Compound & Symmetry & Case & Method & Result \\
\hline
HgCd2Se2S & Imm2 & gap: HSE06, wavelength: 589, thickness: 500 & r²SCAN with spin-orbit coupling, by independent particles and with the shift to HSE06's gap & spread of the onset of absorption between polarisations with spin-orbit coupling 0.03 eV; absorption coefficient at 589 nm with spin-orbit coupling 8.08 per μm; limiting solar efficiency of a film 500 nm thick with spin-orbit coupling 29.7 %; electronic permittivity by independent particles with spin-orbit coupling 6.99 \\
Cd2Zn2TeSe3 & C2 & gap: G0W0, wavelength: 589, thickness: 500 & r²SCAN with spin-orbit coupling, by independent particles and with the shift to G0W0's gap & spread of the onset of absorption between polarisations with spin-orbit coupling 0.00 eV; limiting solar efficiency of a film 500 nm thick with spin-orbit coupling 22.3 %; electronic permittivity by independent particles with spin-orbit coupling 6.32 \\